First-principles data

Calculations on the MoO(OH)* fragmentation step giving MoO* + OH* on an Mo(321) slab with harmonic transition-state theory on r2SCAN+rVV10//rev-vdW-DF2 (remark: the same calculation in rev-vdW-DF2 missed its lab check on barriers) yield a decadic logarithm of the forward rate coefficient in s⁻¹ at 200 °C of 6.8, a decadic logarithm of the forward rate coefficient in s⁻¹ at 300 °C of 7.9, a decadic logarithm of the forward rate coefficient in s⁻¹ at 400 °C of 8.7 and a log10(k_rev/s⁻¹) at 300 °C, per site at unit coverages of 2.7.

Calculations on the reaction [C6H17N2Si]* + Hf(NEtMe)4 → NEtMe* + [C6H17N2Si]Hf(NEtMe)3* (Hf(NEtMe)4 = tetrakis(ethylmethylamido)hafnium) at a full inhibitor layer of bis(dimethylamino)dimethylsilane (bound by SiMe2(NMe2)2 → SiC6H17N2* + ½ H2; 1.9 per nm²) on Ru (0001), bare (slab cell with a surface area of 1.57 nm²) with rev-vdW-DF2//r2SCAN+rVV10 (remark: not checked against measurements; from a constrained structure, not a true saddle) yield an E_TS relative to the separated reactants of 2.72 eV and a reaction barrier from the adsorbed state of 3.40 eV.

With HSEsol, we obtain for a Ga vacancy defect next to substitutional Sn on the In site in indium gallium zinc oxide InGaZnO4 (P2/m) (ordered-cation model, ground-state structure for each q) (remark: its two charges lie on unlike sites or axes; not checked against measurements) a (−2/−1) thermodynamic transition level above the valence band edge of 1.25 eV, a pressure coefficient of the (-1/-2) charge transition level with respect to the valence band edge of -2 meV/GPa and a pressure dependence of the (-1/-2) level depth below E_C, d(E_C − E_T)/dP of 25 meV/GPa.

Calculations on the reaction Mo(CO)6 → Mo(CO)5* + CO* at a full inhibitor layer of benzenethiol (bound by PhSH → C6H5* + S* + ½ H2; 2.0 per nm²), less one molecule per cell, on W (110), bare (at a gas pressure of 10 Pa, in a 1.48 nm² simulation cell) with transition-state theory on rev-vdW-DF2//r2SCAN+rVV10 (remark: not checked against measurements; an upper limit; other bonds change too; with estimated vibrations) yield a log10 of the net rate per site in s⁻¹ at 150 °C, ignoring competing reactions of 4.2, a log10 of the net rate per site in s⁻¹ at 250 °C, ignoring competing reactions of 4.2 and a log10 of the net rate per site in s⁻¹ at 350 °C, ignoring competing reactions of 4.1.

Calculations on Ag ad-cluster of 6 atoms on Cu(100) (unreacted with the surface) with GGA-PBEsol (remark: the same calculation in r2SCAN+rVV10 missed its lab check; a larger cell may hold a lower, longer shape) yield an energy of the heaped or upright form less the flat-lying form of 0.69 eV.

Calculations on an isolated pair of neutral Ti and W atoms (lowest electronic state found, classical scattering by the repulsive part of the potential, by centre-of-mass energy) with scalar-relativistic MP2 (remark: not checked against measurements; less sure, as one determinant describes the pair poorly; far from CCSD(T), as second order isn't enough) yield a σ_MT(E = 100 eV) of 3.83 Å², a σ_MT(E = 300 eV) of 2.55 Å², a σ_MT(E = 1000 eV) of 1.48 Å² and a σ_MT(E = 3000 eV) of 0.794 Å².

Calculations on an F atom (bonded to Hf of the surface) of intact adsorbed ClF3 on hydroxylated m-HfO2(-111) with terminal and bridging OH coverages of 2.3 and 2.3 nm⁻² (adsorbed at a surface density of 0.76 × 10¹⁴ per cm²) with r2SCAN ΔSCF on r2SCAN+rVV10 geometries (remark: its lab check passed, but had no case like this; partly dissociated, with a bond stretched by over 18%; at best metastable, as a reacted form is lower; less sure, as electrons probably drifted into a level that the hole pulls down) yield a F 1s core ionization energy (relative to the vacuum level of the surface with no adsorbate, calibrated using one experimental peak) of 689.45 eV.

Calculations on tetragonal (P42/nmc) ZrO2 doped with 6.25 at.% Ti (cation basis) (polar-phase (111) in-plane lattice, ε_∥ = -2%, this phase in its lowest-energy epitaxial orientation, single quasirandom Zr30Ti2O64 supercell) with LDA (remark: not checked against measurements) yield a theoretical band gap (counting any defect levels) of 3.4 eV.

Calculations on tricarbonyl(1,3-cyclohexadiene)ruthenium adsorbed on amorphous Si3N4, surface groups: 4.3 NH2/nm² + 4.3 NH/nm² (slab cell with a surface area of 1.16 nm²) with optB88-vdW//r2SCAN+rVV10 (remark: not checked against measurements; one patch of a glass that a learned potential made; the slab has a lower form) yield a molecular adsorption energy, E(surface + molecule) − E(surface) − E(molecule) of -0.92 eV.

With HSE06 on r2SCAN+rVV10 geometries, we obtain for Gd-doped monoclinic ZrO2 (P21/c) with Gd on 6.25% of cation sites and charge-compensating vacancies on 1.56% of O sites (polar-phase (001) in-plane lattice, ε_∥ = -3%, this phase in its lowest-energy epitaxial orientation, single quasirandom Zr30Gd2O63 supercell) (remark: not checked against measurements; the monoclinic phase is strongly distorted; 4f levels left out) a theoretical band gap (counting any defect levels) of 5.2 eV.

Calculations on substitutional Hf on the Mg site in magnesium oxide MgO (Fm-3m) (charge +2, atom: O with 1 Hf at 2.08 Å and 5 Mg at 2.17 Å, 2.1 Å from the defect) with PBEsol ΔSCF on r2SCAN geometries (remark: such values missed their lab check) yield an O 1s core-level shift relative to the perfect crystal of 1.49 eV.

Calculations on the gas-phase dipolar dissociation e⁻ + ReO3(NH2) → ReO3⁻ + NH2⁺ + e⁻ with r2SCAN-D4//ωB97X-D3(BJ) (remark: not checked against measurements) yield a thermochemical threshold E_th(0 K) of 11.88 eV.

Calculations on a neutral Na atom interacting with a neutral Zn atom in vacuum (lowest electronic state found, relative to the separated-atom limit) with scalar-relativistic Hartree-Fock (remark: not checked against measurements) yield a pair potential V(r) at r = 1.6 Å of 6.519 eV, a pair potential V(r) at r = 1.8 Å of 3.886 eV, a pair potential V(r) at r = 2 Å of 2.353 eV, a pair potential V(r) at r = 2.2 Å of 1.416 eV, a pair potential V(r) at r = 2.4 Å of 0.843 eV and a pair potential V(r) at r = 2.6 Å of 0.499 eV.

With ωB97X-D3(BJ), we obtain for gaseous RuF2⁺ (quartet, cation of: ruthenium difluoride) a harmonic vibrational frequency of mode 1 of 4 (ascending order) of 144 cm^-1, a harmonic vibrational frequency of mode 2 of 4 (ascending order) of 148 cm^-1, a harmonic vibrational frequency of mode 3 of 4 (ascending order) of 762 cm^-1 and a harmonic vibrational frequency of mode 4 of 4 (ascending order) of 794 cm^-1.

Calculations on a shorted capacitor of wurtzite Al0.67Sc0.33N (0001) between Pt(111) electrodes (8 cation planes thick, ordered alloy with zigzag chains of the rarer cation, at +2% biaxial strain, fcc Pt strained to fit the film, abrupt single-domain model) with LDA on r2SCAN+rVV10 geometries (remark: the same calculation in r2SCAN+rVV10 missed its lab check; includes any change in the interface's bonding) yield a change in the interfacial barrier E_C − E_F on ferroelectric switching (P away from minus toward the electrode) of -0.08 eV.

With r²SCAN, we obtain for a stack of orthorhombic Hf0.5Zr0.5O2 between W(001) electrodes with 6.0 more O per nm² (interface-1) (remark: one small model of the interface) a n_W-O (areal density of electrode-to-oxide bonds) of 18.0 per nm² and a mean W–O bond distance between electrode and oxide of 2.12 Å.

With PBEsol + Boltzmann transport with a constant mean free path, we obtain for intermetallic KGa (Pnma) (relaxed using the r2SCAN functional, b the shortest axis and a the longest) (remark: the same calculation in r2SCAN missed its lab check; the mean Hall coefficient's sign depends on the scattering that is assumed; may not be converged; so anisotropic that a polycrystal's value can lie far from the mean) an ordinary R_H (B ∥ a, B → 0, 295 K) of 4.10 ×10⁻¹⁰ m³/C, a weak-field ordinary Hall coefficient at 295 K with the magnetic field along the b axis of -181 ×10⁻¹⁰ m³/C, a low-field ordinary Hall coefficient R_H at 295 K for B ∥ c of 17.3 ×10⁻¹⁰ m³/C and a directionally averaged low-field Hall coefficient R_0 at T = 295 K of -53.2 ×10⁻¹⁰ m³/C.

With RPBE//rev-vdW-DF2, we obtain for CH2CH adsorbed on Si-terminated Mo5Si3(110) (remark: the same calculation in rev-vdW-DF2 missed its lab check) a formation energy with CH4(g) and H2(g) as reference states of 2.36 eV.

Calculations on wurtzite GaN with Ca on 25% of the cation sites and Ta on 12.5% of the cation sites (stress-free, one quasi-random Ga30Ca12Ta6N48 cell, lowest unconstrained path found for polarization reversal in 48 formula units) with r2SCAN+rVV10 (remark: not checked against measurements) yield a switching barrier E_b of 54.9 meV per formula unit.

Calculations on the gas-phase dissociation MoCl4(OEt)⁺ → MoCl4 + OEt⁺ (rearranged) with ωB97M-V//ωB97X-D3(BJ) (remark: not checked against measurements; far from the other functionals; the ion is at best metastable) yield a fragmentation energy at 0 K of -0.35 eV.

With HSE06 on r2SCAN geometries, we obtain for F-43m 3C-SiC with Bi impurities filling 3.12% of the C sites (N_Bi = 1.5×10²¹ cm⁻³) (without spin-orbit coupling, periodic arrangement of neutral dopant atoms, undoped bulk r2SCAN cell dimensions) (remark: not checked against measurements; the valence band edge is ill-defined) an energy shift upon doping of the lowest component of the split valence band maximum of -0.421 eV, a spectral weight w of the lowest-lying state split from the VB edge of 58 %, a change in energy with doping of the next-to-lowest level arising from valence band edge splitting of 0.658 eV and a SW of the 2nd-lowest VBM sublevel of 38 %.

Calculations on V_Cu on the Al–Cu-terminated C2/m CuAl(001) surface (ideal bulk cut, most stable termination, unit cell with β = 125°) with RPBE (remark: the same calculation in r2SCAN missed its lab check on pure metals' adatoms) yield a diffusion barrier E_m along [0-10] of 0.56 eV and a diffusion activation energy Q = E_f + E_m along [0-10], stoichiometric crystal at 300 °C of 0.78 eV.

With ωB97X-D3(BJ), we obtain for the product adduct in the gas-phase ligand-exchange reaction of Ga(CH3)3 with Zn(C2H5)2 to give Ga(C2H5)(CH3)2 and Zn(C2H5)(CH3) (spin-zero state) an entropy difference ΔS vs. free reactants (298 K, 1 bar) of -173.6 J/(mol K) and a sum of Hirshfeld atomic charges Σq over the fragment from reactant 1 of -0.09 e.

With r2SCAN + Boltzmann transport with a constant mean free path, we obtain for intermetallic IrIn2 (Fddd) (relaxed using the r2SCAN functional, a the shortest axis and c the longest) (remark: not checked against measurements) an orbital contribution to the transverse MR ratio (3-axis avg., B·λ = 100 T·nm) of 3.6 %, an orbital contribution to the transverse MR ratio (3-axis avg., B·λ = 1000 T·nm) of 79 %, an ordinary (orbital) longitudinal magnetoresistance averaged over three axes at a field–mean-free-path product of 100 T nm of 1.8 % and an ordinary (orbital) longitudinal magnetoresistance averaged over three axes at a field–mean-free-path product of 1000 T nm of 32 %.

Calculations on HfCl4 adsorbed on a full inhibitor layer of aniline (bound by aniline + OH* → C6H6N* + H2O; 3.9 per nm²) on OH-terminated amorphous Ta2O5 (4.7 OH nm⁻²) (at a gas pressure of 10 Pa, in a 1.27 nm² simulation cell) with transition-state theory on optB88-vdW//r2SCAN+rVV10 (remark: not checked against measurements; one patch of a glass that a learned potential made; the slab has a lower form; with estimated vibrations) yield a log10 θ_mol,eq (fractional, non-reactive) at 250 °C of -6.6.

With RPBE + defect scattering theory, we obtain for intermetallic Al3Lu (Pm-3m) (remark: not checked against measurements; this defect holds the excess only above a site fraction of about 6e-03 at 400 °C) a residual resistivity per at.% excess Al in the dilute limit, with Al_Lu antisite defects of 11.0 micro-ohm cm.

Calculations on Ta (Im-3m) (sheared along [11-1] on (123), cell otherwise free to relax) with r²SCAN (remark: this method missed its lab check; the functionals may not fail in the same way) yield an ideal shear strength τ_max (first peak of true stress vs. strain) of 4.78 GPa and a ratio of ideal shear strength to shear modulus of 0.085.

With LAK on r2SCAN geometries, we obtain for a Ga atom (bonded to 5 O; 3.54 Å from the defect) at interstitial H (charge -1; as H on metal; nearest metals Zn at 1.6 Å, Zn at 1.7 Å, Zn at 2.4 Å, Zn at 2.8 Å and Ga at 3.5 Å) in amorphous Ga-Zn oxide (Ga:Zn = 2:1) (remark: such values missed their lab check; a learned potential made the glass; usually not the lowest form at this charge; includes a lasting rearrangement of the glass) a ⁷¹Ga quadrupole coupling constant (C_Q) of -16.2 MHz.

Calculations on the gas-phase ligand exchange Rh(CH2CHCH2)3 + SiCl4 → Rh(CH2CHCH2)2Cl + SiCl3CH2CHCH2 with ωB97M-V//ωB97X-D3(BJ) (remark: not checked against measurements) yield a heat of reaction ΔH at 298 K of 26.7 kJ/mol, a Gibbs free energy change for the reaction at 100 °C and 1 bar of 7.0 kJ/mol, a Gibbs free energy change for the reaction at 200 °C and 1 bar of 2.9 kJ/mol, a Gibbs free energy change for the reaction at 300 °C and 1 bar of -1.0 kJ/mol and a Gibbs free energy change for the reaction at 400 °C and 1 bar of -4.6 kJ/mol.

With ωB97M-V//r2SCAN+rVV10, we obtain for the reaction Ga(CH3CN)* + CH3CN(g) → Ga(CH3CN)2* at a top Ga atom (originally bonded to 3 F and 2 O) on fluorine-passivated β-Ga2O3(010) with 11.6 fluorine atoms per nm² (A = 1.37 nm² per surface cell) (remark: not checked against measurements; a state may be metastable; the surface is metastable, as it has a lower form) a ΔE of ligand uptake of -0.30 eV.

With rev-vdW-DF2//r2SCAN+rVV10, we obtain for the reaction HCl(g) → HCl(surface, split or whole) on Si(110) terminated with 1 ML H (one per top Si atom) and loaded with 4.8 HCl/nm² (A = 1.25 nm² per surface cell) (remark: r2SCAN+rVV10 missed its lab check on metals; a rebuilt layer, which a real surface needn't reach) a mean reaction energy between zero coverage and this coverage of -0.66 eV and a mean energy of reaction for raising the coverage from 3.2 per nm² to this value of -0.81 eV.

Calculations on an adlayer of CO on Ni(111) (0.85 nm² cell) with rev-vdW-DF2 (remark: not checked against measurements; a forced packing, past saturation) yield an E_ads per adsorbate at 15.3 nm⁻² (average, negative = bound) of -1.41 eV.